First-principles data

O4ScW (space group Cmmm)
functional: r2SCAN+U
enthalpy of formation: -2.92 eV per atom

KLiS (space group P4/nmm)
functional: r2SCAN+rVV10
density: 2.04 g/cm³
E_hull (compound itself excluded from the hull): -51 meV per atom
atomization energy per atom: 3.32 eV per atom

Rh2Zn5 (space group R-3m)
functional: r2SCAN
volume per atom: 13.7 Å³ per atom

Co3Pt3Ti2 (space group Pmmm)
functional: r2SCAN
density: 13.28 g/cm³
E_hull (compound itself excluded from the hull): 6 meV per atom
atomization energy per atom: 5.70 eV per atom
DOS at E_F: 0.30 per eV per atom